First-principles data

[r2SCAN+rVV10] KThMg2P2N (P4/nmm): shear modulus = 31 GPa, Young's modulus = 78 GPa
[r2SCAN+rVV10] KIn3CrMo11S12 (P1): shear modulus = 24 GPa, Young's modulus = 62 GPa
[r²SCAN] Hf3NbSi4As4 (Pmma, #51): shear modulus = 91 GPa, Young's modulus = 223 GPa
[r²SCAN] Li4CaMo3O12 (I-42d, #122): shear modulus = 29 GPa, Young's modulus = 76 GPa